Computed values

1. chondrodite (F2Mg5O8Si2), (10-2)-oriented surface, Mg-terminated, with F and O beneath: r2SCAN meta-GGA surface energy σ 1.29 J m-2
2. Sr6Sc2Al4O15 (strontium scandium aluminum oxide) in C2, #5, (100)-oriented surface, O-terminated, with O and SrScO beneath, from the bulk band edges: HSE06 hybrid DFT electron affinity χ 1.25 eV
3. V3O7 (vanadium oxide) in C2/c, #15, (001)-oriented surface, O-terminated, with O and V2O2 beneath, from the bulk band edges: r2SCAN+U electron affinity χ 5.59 eV
4. bixbyite O3Y2, F_i migration, 1- charge state: RPA+ on HSE06's orbitals (remark: this method missed its lab check) barrier to long-range migration in 3D 1.97 eV